DFT results

| compound | space group | theory | net moment [μB per atom] |
|---|---|---|---|
| KSrTa₂O₆ (potassium strontium tantalum oxide) | P4/mmm | PBE | 0.00 |
| NaLi₂AgSe₂ (sodium lithium silver selenide) | Ibam | HSE06 | 0.00 |
| TlBiMo₂O₈ (thallium bismuth molybdenum oxide) | I222 | r²SCAN | 0.00 |
| Ca₂Al₃O₆ (calcium aluminum oxide) | I4̄3m | r²SCAN | 0.00 |
| La1 O6 Rh1 Se1 | P312 | r²SCAN | 0.00 |
| AgBiSnS3 | Pmc21 | r²SCAN | 0.00 |
| MgPH | Ama2 | r²SCAN | 0.00 |
| hexagonal tantalum diboride | - | r²SCAN | 0.00 |
| LiTiRuGe (lithium titanium ruthenium germanide) | F4̄3m | PBEsol | 0.00 |
| NZP-type RbHf₂(PO₄)₃ | - | r²SCAN | 0.00 |
| Cs2 Ge1 O4 Sr1 | Pmn2₁ | r²SCAN | 0.00 |
| intermetallic Hg₄Tl₂In | R3̄m | r²SCAN | 0.00 |
| Ca13 Mg8 O42 Te7 | Cm | r²SCAN | 0.00 |
| Pb2Bi2HgTe5 | P-3m1 | r2SCAN+rVV10 | 0.00 |
| CsIn₃O₅ (cesium indium oxide) | Pmmm | r²SCAN | 0.00 |
| SrAgO2 | P3112 | r²SCAN | 0.00 |
| Lu₂ZrSb₂ (lutetium zirconium antimonide) | P4/nmm | PBEsol | 0.00 |
| Be₃WN₄ (beryllium tungsten nitride) | I4̄2m | r²SCAN | 0.00 |
| BiCl₃ (bismuth chloride) | R3̄ | r2SCAN+D4 | 0.00 |
| NH4GaF4 | I-4c2 | r²SCAN | 0.00 |
| Ca₃Ni₄As₄ (calcium nickel arsenide) | P6̄m2 | r²SCAN | 0.00 |
| Mg₂GeO₄ (magnesium orthogermanate) | Pnma | r²SCAN | 0.00 |
| Ag1 P2 Sb1 Se6 | P2₁ | r2SCAN+rVV10 | 0.00 |
| Ba3Cu2Te | P3m1 | r²SCAN | 0.00 |
| MgAlAsTe | P3m1 | r2SCAN+rVV10 | 0.00 |
| Ba1 Cl1 F6 Sb1 | R3m | r²SCAN | 0.00 |
| CaPbTe2 | P4/mmm | r2SCAN+rVV10 | 0.00 |
| Li₂MgSnTe₄ (lithium magnesium tin telluride) | I4̄2m | r²SCAN | 0.00 |
| H2 La1 Si2 Y1 | Amm2 | r²SCAN | 0.00 |
| Nb₂MoTe₂ (niobium molybdenum telluride) | I4/mmm | vdW-DF-cx | 0.00 |
| P1 S3 Y3 | I4₁32 | r²SCAN | 0.00 |
| SnPO3F | R3 | r²SCAN | 0.00 |